Within rev-vdW-DF2, solid Nb(C2H6Se)Cl5 (C2H6Se has SMILES C[Se]C) (molecular crystal, space group Cmc21, 2 formula units per primitive cell) is found to have an average Nb-Cl bond distance of 2.333 angstrom, an average Nb-Se bond distance of 2.856 angstrom, a nearest Cl–H distance between neighboring molecules of 2.76 angstrom, a shortest Cl···Cl contact between neighboring molecules of 3.39 angstrom and a nearest Cl–C distance between neighboring molecules of 3.76 angstrom.